DFT results

With r2SCAN+rVV10, we obtain for Pb$_{2}$ZrO$_{5}$ in P2$_{1}$/c, monoclinic a formation energy of -2.11 eV/atom.
With r2SCAN, we obtain for AlClF$_{4}$ in P2$_{1}$/c, monoclinic a formation energy of -2.63 eV/atom.
Calculations on B$_{5}$C$_{36}$N$_{5}$ in P3m1, trigonal with r2SCAN yield a formation energy of -0.30 eV/atom.
With r2SCAN+U+rVV10, we obtain for ZrSnGeO6 in P42nm a formation energy of -2.50 eV/atom.